DFT results

monoclinic (P21/c) Hf0.5Zr0.5O2 with Pb on 9.38% of the cation sites and compensating vacancies on 4.69% of the O sites, stress-free, one quasi-random Zr15Hf14Pb3O61 cell by PBEsol (remark: not checked against measurements) => ε∞ (mean) 5.29
free pair of neutral copper and mercury atoms, lowest electronic state found, spin-unrestricted by scalar-relativistic r²SCAN => N↑ − N↓ at 1.4 Å separation 1, N↑ − N↓ at 1.5 Å separation 1, N↑ − N↓ at 1.6 Å separation 1, N↑ − N↓ at 1.8 Å separation 1, N↑ − N↓ at 2 Å separation 1, N↑ − N↓ at 2.2 Å separation 1
*CH3NC + *O → *CH2NC + *OH on Mo(111) by RPBE//rev-vdW-DF2 => activation barrier with respect to the separately adsorbed reactants 1.34 eV
manganese at the (10-11)[1-210] symmetric tilt grain boundary in hcp ruthenium, one solute atom per 0.66 nm² by PBEsol (remark: the same calculation in r2SCAN missed its lab check) => segregation energy at the most stable site, relative to a substitutional site in bulk Ru (negative = favorable segregation) -0.32 eV